DFT results

| Compound | System | Method | Remark | Initial-state O 1s binding-energy shift (relative to its element's mean in the defect-free film) [eV] | Initial-state O 1s binding-energy shift (relative to the same atom without the defect) [eV] |
|---|---|---|---|---|---|
| InGaZnO$_{4}$ (amorphous, low density, 5.24 g/cm³) | O atom (bonded to 2 Ga and 1 Zn; 2.35 Å from the defect) at an O vacancy holding two H (charge +2; as one H on metal and a hydroxyl; the missing O was bonded to 2 In and 1 Ga; nearest metals Ga at 1.8 Å, In at 2.3 Å, In at 2.4 Å, Ga at 3.2 Å and In at 3.4 Å) | r2SCAN | not checked against measurements; a learned potential made the glass; without the cell's charged background, about 0.2 eV higher per unit of positive charge; with the core hole its sign may differ | 0.40 | 0.47 |